clean c-TaN(100) with a distorted structure, surface Ta atom (bonded to H and 4 N, and to Si of the adsorbate; 0.5 Å below the adsorbate-free surface's top heavy atom; one of 2 alike) beside reacted SiH3 (split into SiH (on N and Ta) and 2 × H (on Ta)), at a coverage of 0.65/nm²
functional: r2SCAN ΔSCF on r2SCAN+rVV10 geometries
remark: its lab check passed, but had no case like this; the thin slab distorts; the surface is metastable, as it has a lower form; the slab is probably too thin, so it may be 0.4 eV off; other products may be lower
core-level Ta 4f7/2 binding-energy shift (relative to the substrate's own line): -0.94 eV
initial-state part of the Ta 4f7/2 shift (relative to the substrate's own line): -1.19 eV
final-state (screening) part of the Ta 4f7/2 shift (relative to the substrate's own line): 0.25 eV